DFT results

PBEsol + harmonic transition-state theory on rescaled r2SCAN geometries and vibrations predicts that N migration by the interstitial mechanism in Ru2Al3 in I4/mmm (in the fastest direction, within the (001) plane, under 1 bar each of NH3 and H2, as if the solution stayed dilute and no compound formed) (remark: not checked against measurements; reaching this path from the most stable site may cost more) has a log10 P (permeability in atoms/m/s, T = 100 °C) of -8.9, a log10 P (permeability in atoms/m/s, T = 400 °C) of 5.5 and a log10 P (permeability in atoms/m/s, T = 800 °C) of 12.4.
r2SCAN + harmonic transition-state theory gives B interstitial migration in NiAl (nickel monoaluminide) in Pm-3m (under 1 bar each of B2H6 and H2, as if the solution stayed dilute and no compound formed) (remark: not checked against measurements; one hop wasn't confirmed by a DFT saddle, so a barrier may be higher; a lower path may have been missed) a log10 P (permeability in atoms/m/s, T = 100 °C) of -15.0, a log10 P (permeability in atoms/m/s, T = 400 °C) of 3.7 and a log10 P (permeability in atoms/m/s, T = 800 °C) of 12.5.
r2SCAN+rVV10 + harmonic transition-state theory on rescaled r2SCAN geometries and vibrations predicts that F interstitial migration in Ir (iridium) in Fm-3m (under 1 bar of F2, as if the solution stayed dilute and no compound formed) (remark: not checked against measurements) has a log10 P (permeability in atoms/m/s, T = 100 °C) of -58.4, a log10 P (permeability in atoms/m/s, T = 400 °C) of -24.2 and a log10 P (permeability in atoms/m/s, T = 800 °C) of -8.2.
r2SCAN + harmonic transition-state theory predicts that Cl migration by the interstitial mechanism in AuAl2 in Fm-3m (under 1 bar of Cl2, as if the solution stayed dilute and no compound formed) (remark: not checked against measurements; the barrier differs much at the rougher settings that chose the path; reaching this path from the most stable site may cost more) has a log10 P (permeability in atoms/m/s, T = 100 °C) of -17.1, a log10 P (permeability in atoms/m/s, T = 400 °C) of -1.5 and a log10 P (permeability in atoms/m/s, T = 800 °C) of 5.8.
PBEsol + harmonic transition-state theory on rescaled r2SCAN geometries and vibrations predicts that Cl interstitial migration in NiSi (nickel monosilicide) in Pnma (at rest Cl takes a site of Si and pushes that atom out, in the fastest direction, along [010], under 1 bar each of HCl and H2, as if the solution stayed dilute and no compound formed) (remark: not checked against measurements; the small cell strains the interstitial, raising its energy; the small cell strains the saddle, raising its energy; one saddle of the network is mostly a move of host atoms, with an assumed prefactor; an unconverged hop may be higher; a lower path may have been missed; reaching this path from the most stable site may cost more) has a log10 P (permeability in atoms/m/s, T = 100 °C) of -75.7, a log10 P (permeability in atoms/m/s, T = 400 °C) of -34.3 and a log10 P (permeability in atoms/m/s, T = 800 °C) of -15.1.
PBEsol + harmonic transition-state theory on rescaled r2SCAN geometries and vibrations gives H interstitial migration in TiSi (titanium monosilicide) in Pnma (no tunneling, in the fastest direction, along [010], under 1 bar of H2, as if the solution stayed dilute and no compound formed) (remark: not checked against measurements) a log10 P (permeability in atoms/m/s, T = 100 °C) of 9.5, a log10 P (permeability in atoms/m/s, T = 400 °C) of 13.8 and a log10 P (permeability in atoms/m/s, T = 800 °C) of 15.8.
r2SCAN+rVV10 + harmonic transition-state theory on rescaled r2SCAN geometries and vibrations gives S migration by the interstitial mechanism in TiN in Fm-3m (at rest S takes a site of N and pushes that atom out, under 1 bar of S2, as if the solution stayed dilute and no compound formed) (remark: not checked against measurements; the small cell strains the interstitial, raising its energy; the small cell strains the saddle, raising its energy) a log10 P (permeability in atoms/m/s, T = 100 °C) of -112.8, a log10 P (permeability in atoms/m/s, T = 400 °C) of -54.6 and a log10 P (permeability in atoms/m/s, T = 800 °C) of -27.6.
PBEsol + harmonic transition-state theory on rescaled RPBE geometries and vibrations gives N interstitial migration in Co (cobalt metal) in P63/mmc (ferromagnetic, in the fastest direction, within the (001) plane, under 1 bar of N2, as if the solution stayed dilute and no compound formed) (remark: the same calculation in RPBE missed its lab check on diffusivities) a log10 P (permeability in atoms/m/s, T = 100 °C) of -1.6, a log10 P (permeability in atoms/m/s, T = 400 °C) of 7.2 and a log10 P (permeability in atoms/m/s, T = 800 °C) of 11.4.
r2SCAN+rVV10 + harmonic transition-state theory on rescaled r2SCAN geometries and vibrations gives P interstitial migration in Ru (elemental ruthenium) in P63/mmc (in the fastest direction, along [001], under 1 bar of P2, as if the solution stayed dilute and no compound formed) (remark: not checked against measurements; the small cell strains the interstitial, raising its energy; the small cell strains the saddle, raising its energy) a log10 P (permeability in atoms/m/s, T = 100 °C) of -27.6, a log10 P (permeability in atoms/m/s, T = 400 °C) of -7.6 and a log10 P (permeability in atoms/m/s, T = 800 °C) of 1.8.
RPBE + harmonic transition-state theory on rescaled r2SCAN geometries and vibrations predicts that O migration by the interstitial mechanism in TaN in P-6m2 (in the fastest direction, along [001], under 1 bar each of H2O and H2, as if the solution stayed dilute and no compound formed) (remark: not checked against measurements; a lower path may have been missed) has a log10 P (permeability in atoms/m/s, T = 100 °C) of -67.9, a log10 P (permeability in atoms/m/s, T = 400 °C) of -28.6 and a log10 P (permeability in atoms/m/s, T = 800 °C) of -10.3.
PBEsol + harmonic transition-state theory on rescaled r2SCAN geometries and vibrations gives S interstitial migration in Mo (molybdenum) in Im-3m (under 1 bar each of H2S and H2, as if the solution stayed dilute and no compound formed) (remark: not checked against measurements; the barrier differs much at the rougher settings that chose the path) a log10 P (permeability in atoms/m/s, T = 100 °C) of -36.4, a log10 P (permeability in atoms/m/s, T = 400 °C) of -11.8 and a log10 P (permeability in atoms/m/s, T = 800 °C) of -0.2.
RPBE + harmonic transition-state theory on rescaled r2SCAN geometries and vibrations predicts that B interstitial migration in Al (aluminium) in Fm-3m (under 1 bar each of B2H6 and H2, as if the solution stayed dilute and no compound formed) (remark: the same calculation in r2SCAN missed its lab check on diffusivities; beyond the dilute limit, so only a formal value) has a log10 P (permeability in atoms/m/s, T = 800 °C) of 18.0.